Calculated properties

Compound	System	Theory	Remark	ΔEB(Si 2p) relative to the same atom in the defect-free system [eV]
SiO2 on Si(001) under 1.5% biaxial compression	Si atom (bonded to 4 O at 1.53 to 1.68 Å; 1.5 Å from the defect's centre; 4.0 Å into the amorphous SiO2 from the interface) at an O dangling bond (backed by one Si) (charge -1; 5.4 Å into the amorphous SiO2 from the interface) in a stack	r2SCAN ΔSCF on HSE06 geometries	atoms' shifts narrowly missed their lab check; one small model of the interface; the frozen core made Si's shifts 12% too large in test molecules	-2.72